compound; symmetry; system; theory; result
rhombohedral CoLaH6; #166; point defect Nd_La, 1 in 4; PBEsol+SOC; "net spin magnetic moment per cell 2.947 μB; maximum local spin moment 2.842 μB; magnitude of the largest atomic orbital magnetic moment 2.480 μB"
Ru2PtNiAl4; P4/mmm; -; DFT-PBEsol; "DOS within ~0.2 eV of EF 0.285 states/eV per atom; VRH shear modulus G 104.4 GPa; VRH Young's modulus 267.4 GPa; elastic constant C11 308.9 GPa; elastic constant C12 162.9 GPa; elastic constant C13 131.0 GPa"